At the r²SCAN ΔSCF level, a Zr atom (bonded to 6 O at 2.07 to 2.19 Å and 1 F at 2.10 Å; bonded to the added F; 2.9 Å into the orthorhombic Hf0.5Zr0.5O2 from the electrode's outer plane that the polarization points towards) at interstitial F (2.5 Å into the orthorhombic Hf0.5Zr0.5O2 from the electrode's outer plane that the polarization points towards) in a stack of orthorhombic Hf0.5Zr0.5O2 between W(001) electrodes with 6.0 more O per nm² (remark: atoms' shifts narrowly missed their lab check; one small model of the interface; the stack has a lower, rebuilt form; includes a wider rearrangement of the stack; a final state screened by an electron from the metal, up to 1 eV under the poorly screened one; the oxide's binding energies are probably too high) shows an EB^F(Zr 3d, solid) − EB^V(Zr 3d, ZrF4 gas) of -9.32 eV.